Calculated properties

According to r²SCAN, an O atom (bonded to 1 In and 2 Ga; 3.99 Å from the defect) at an O vacancy (charge +2; the missing O was bonded to 3 Ga; nearest metals Ga at 1.8 Å, Ga at 1.9 Å, Ga at 3.3 Å, Ga at 3.5 Å and Ga at 3.6 Å) in amorphous In-Ga oxide (In:Ga = 1:5) (remark: such values missed their lab check; a learned potential made the glass; includes a lasting rearrangement of the glass) has a nuclear quadrupole coupling constant C_Q of ¹⁷O of 5.44 MHz and an asymmetry η<sub>Q</sub> of the quadrupole coupling tensor of 0.53.

At the r²SCAN level, an O atom (bonded to 4 In; 3.49 Å from the defect) at an O vacancy (charge +2; the missing O was bonded to 2 In and 2 Zn; nearest metals Zn at 2.2 Å, In at 2.5 Å, Zn at 2.6 Å, In at 2.7 Å and Zn at 3.6 Å) in amorphous multicomponent oxide with In, Ga and Zn cations in a mole ratio of 3:1:1 (remark: such values missed their lab check; a learned potential made the glass) shows a nuclear quadrupole coupling constant C_Q of ¹⁷O of 3.52 MHz and an asymmetry η<sub>Q</sub> of the quadrupole coupling tensor of 0.72.